CaGaAlSe2TeS (space group P1) by PBEsol → theoretical density 4.106 g/cm³, average nearest-neighbour interatomic distance 2.436 angstrom, a-axis lattice constant 6.196 angstrom, length of lattice vector b 9.512 angstrom, cell parameter along the c axis 10.60 angstrom, average nearest-neighbor distance at the 4-coordinate Ca site 2.986 angstrom